First-principles data

formula  case  functional  remark  result
hydroxylated α-Al2O3(0001) slab carrying 15.3 bridging OH groups per square nanometer of surface  C atom (in a molecule with no bond to the surface; bonded to 2 H, C and P) of intact adsorbed BuPO3H2, adsorbed at an areal density of 0.73/nm²  HSE06 ΔSCF on r2SCAN+rVV10 geometries  its lab check passed, but had no case like this  C 1s BE (vs. E_vac of the adsorbate-free surface, one-point calibration to experiment) 289.62 eV
β-Si3N4 (0001) covered by 6.0 F and 6.0 NH per square nanometre  C atom (in C2H5; bonded to 2 H and C, and to Si of the surface) of reacted AlEt3 (split into C4H10AlF (with F from the slab, on F) and C2H5 (on Si)), adsorbed at an areal density of 0.67/nm²  HSE06 ΔSCF on r2SCAN+rVV10 geometries  its lab check passed, but had no case like this; other products may be lower  C 1s BE (vs. E_vac of the adsorbate-free surface, one-point calibration to experiment) 289.42 eV
hydroxylated (001) face of anatase-phase TiO2 bearing 4.7 terminal OH groups per square nanometer  C atom (in C11H19O2Ti; bonded to 3 C and Ti; one of 5 alike) of the adsorbed product of the step O-Ti(C5Me5)(OMe)2* + H2O → O-Ti(C5Me5)(OH)(OMe)* + MeOH (earlier: Ti(C5Me5)(OMe)3 binds at O-H and loses OMe as MeOH), adsorbed at an areal density of 0.78/nm²  HSE06 ΔSCF on r2SCAN+rVV10 geometries  its lab check passed, but had no case like this; the real surface's full reconstruction is left out; the product may have lower forms  C 1s BE (vs. E_vac of the adsorbate-free surface, one-point calibration to experiment) 290.54 eV
fluorinated m-HfO2(001) with 7.6 bridging F/nm²  C atom (in C4F5; bonded to 2 C and F) of reacted hexafluorobutadiene (split into C4F5 (on Hf and O) and F (on Hf)), adsorbed at an areal density of 0.95/nm²  HSE06 ΔSCF on r2SCAN+rVV10 geometries  its lab check passed, but had no case like this; one of several forms of this termination; the surface is metastable, as it has a lower form; other products may be lower  C 1s BE (vs. E_vac of the adsorbate-free surface, one-point calibration to experiment) 293.51 eV
α-cristobalite SiO2(101) with OSiMe3 and OH coverages of 2.4 and 2.4 nm⁻²  C atom (in a molecule with no bond to the surface; bonded to N and 3 C; one of 2 alike) of intact adsorbed W(NtBu)2(NMe2)2, adsorbed at an areal density of 0.61/nm²  r2SCAN ΔSCF on r2SCAN+rVV10 geometries  its lab check passed, but had no case like this; one of several forms of this termination  C 1s BE (vs. E_vac of the adsorbate-free surface, one-point calibration to experiment) 290.41 eV
bare In0.5Ga0.5As(110) surface  C atom (bonded to H and 2 C; one of 5 alike) of intact adsorbed aniline, adsorbed at an areal density of 0.69/nm²  r2SCAN ΔSCF on r2SCAN+rVV10 geometries  its lab check passed, but had no case like this; the alloy is an ordered stand-in  C 1s BE (vs. E_vac of the adsorbate-free surface, one-point calibration to experiment) 289.71 eV
bare bixbyite Y2O3(111)  C atom (bonded to H and 2 O, and to O of the surface) of intact adsorbed HCOOH, coverage 0.52 per nm²  PBEsol ΔSCF on r2SCAN+rVV10 geometries  its lab check passed, but had no case like this; at best metastable, as a reacted form is lower  C 1s BE (vs. E_vac of the adsorbate-free surface, one-point calibration to experiment) 293.32 eV
Ru(0001), with a full layer of H in fcc hollows  C atom (in C8H23N2Si; bonded to 2 H, N and C; C-N 1.46 Å, C-C 1.52 Å; one of 2 alike) of reacted SiH2(NEt2)2 (turned into C8H23N2Si (with H from the slab, on Ru)), coverage 0.63 per nm²  r2SCAN ΔSCF on r2SCAN+rVV10 geometries  its lab check passed, but had no case like this; other products may be lower; the hole is probably overscreened in this small cell  C 1s core-level binding energy (CLBE, Fermi-level reference, aligned to one measured peak) 285.95 eV